SiGe5P8 (space group Cc) | DFT (PBEsol) (remark: without LO-TO splitting) | highest optical phonon frequency at Γ: 502 1/cm